Computed values

crystal; symmetry; system; observed; method; room-temperature resistivity [μΩ-cm]
MoRh2Cu; Pmmm; -; -; DFT (PBEsol); 12
Sr2MgLi; P4mm; -; -; DFT (r2SCAN); 18
TaHfMoRh; P4mm; -; -; DFT (PBEsol); 18
TiNbC2; R-3m; -; -; DFT (r2SCAN); 19
MAX-phase V2CGe; -; at 9 GPa; V2CGe (P63/mmc) at ambient pressure: resistivity 36 μΩ cm (300 K); DFT (PBEsol); 20
Mg3PdZn2; P4/mmm; -; -; DFT (PBEsol); 8
ordered CaMg1.5Zn0.5; R-3m; -; -; DFT (r2SCAN); 14
WNbGeSi3; Cm; -; -; DFT (r2SCAN); 16